DFT results

Calculations on Hf substituting for Zr in MgZrRhIn in F-43m (1 in 16) with BLYP yield a computed widest gap in the density of states around E_F of 0.381 eV and a computed ε(lowest unoccupied) − ε(highest occupied) of 0.381 eV.

Calculations on the tetragonal CuRu4Ti5 (1 0 1) surface in P4/m (11.1 Å slab) with PET-MAD-S 1.6 (machine-learned potential) yield an E_surf of 2.7 J m⁻².